First-principles data

Task: estimate the r2SCAN+rVV10 result for monoclinic Ta$_6$S(10$\bar{1}$) on a tetragonal Ba$_2$OTe(001) substrate.
Answer: shortest distance across 2.96 Å and interface dipole 1.61 eV

Q: What does DFT-r2SCAN give for orthorhombic CoMnSi?
A: The bulk modulus is 168 GPa.